{"compound": "Ge(100)-(2×1) with OH-Ge-Ge-H dimers, all oriented the same way along the row", "system": "reaction O-H* + InMe3 → O-InMe2* + CH4 (first ligand exchange), 1.28 nm² supercell", "method": "r²SCAN+rVV10", "d(H–C) at the TS (bond formed) [Å]": 1.54, "d(In–O) at the TS (bond formed) [Å]": 2.29, "d(O–H) at the TS (bond cleaved) [Å]": 1.12, "d(In–C) at the TS (bond cleaved) [Å]": 2.47, "lower bound on the size of the imaginary frequency along the reaction coordinate at the TS [1/cm]": 674}
{"compound": "aqueous cleavage of the Si-O bond of Si(OH)3-OSi(CH3)3 (a cluster model of a silylated oxide or low-k film) by F⁻", "system": "extra explicit waters: 3, etchant: 1 M, mechanism: associative", "method": "ωB97M-V/C-PCM//B3LYP-D4", "remark": "this method missed its lab check; the change with temperature is unreliable", "decadic logarithm of the Eyring–Polanyi rate per bond in s⁻¹ at 80 °C with etchant at 1 mol dm⁻³": 0.5}
{"compound": "reactant complex for gas-phase abstraction from AlCl3 by GeH3 to give AlCl2 and GeH3Cl", "system": "total electron spin 1/2", "method": "ωB97M-V//ωB97X-D3(BJ)", "remark": "not checked against measurements", "enthalpy minus the summed enthalpies of the isolated reactants, all at 298 K [kJ/mol]": -33.0}
{"compound": "zinc-blende SiGe", "space_group": "F-43m", "system": "P on Ge's site next to a vacancy of Ge, an ordered alloy, net spin 1 μB at charge 0 and 0 μB at charge -1", "method": "DD-r²SCAN", "remark": "the same atoms are lower as another defect; it has rearranged away from the named sites; a lower electronic state was found; other motions may carry the capture; one vibration describes it poorly; from an extrapolated curve; such barriers missed their lab check, and real ones can be far lower", "nonradiative electron capture barrier in the Marcus approximation, charge state 0 before capture [eV]": 0.11}